Q: What does DFT (LDA) give for the (010) Au4Cu2Zn3 surface (C2/m) (3.8 Å film) (remark: doubtful)?
A: The D(E) averaged from about 0.2 eV below to about 0.2 eV above EF is 0.335 states/eV per atom.

Task: estimate the DFT-HSE06 result for the (100) LaIr2Al2 surface (P4/nmm) (8.5 Å film).
Answer: D(E) averaged from about 0.2 eV below to about 0.2 eV above EF 0.482 states/eV per atom

Q: What does DFT (LDA) give for the (110) VIr3In2 surface (P4/mmm) (8.2 Å film)?
A: The D(E) averaged from about 0.2 eV below to about 0.2 eV above EF is 0.747 states/eV per atom.

Q: What does EV93 give for the (100) surface of ScCoFeGe2 (I-4m2) (7.7 Å film)?
A: The D(E) averaged from about 0.2 eV below to about 0.2 eV above EF is 0.785 states/eV per atom, the spin polarization near EF is -33.23 % and the highest spin magnetic moment among all atomic sites is 2.392 μ_B.

Task: estimate the AM05 result for the (010) surface of Zr3C2O (C2/m) (4.9 Å film).
Answer: D(E) averaged from about 0.2 eV below to about 0.2 eV above EF 0.301 states/eV per atom

Q: What does vdW-DF give for the (10-10) surface of La2Ir (P-3m1) (3.6 Å film)?
A: The D(E) averaged from about 0.2 eV below to about 0.2 eV above EF is 1.720 states/eV per atom.

Q: What does DFT-HSE06 give for the (110) InSn3Se4 surface (P4/mmm) (11.8 Å film) (remark: doubtful: the cells may differ in a second way, such as a distortion that only some of them made, so their differences needn't come from the stated change)?
A: The D(E) averaged from about 0.2 eV below to about 0.2 eV above EF is 0.128 states/eV per atom.

Task: estimate the DFT-HSE06 result for Gd2Au2Sn (P4/mbm).
Answer: D(E) averaged from about 0.2 eV below to about 0.2 eV above EF 0.364 states/eV per atom, spin polarization near EF -3.33 % and highest spin magnetic moment among all atomic sites 7.121 μ_B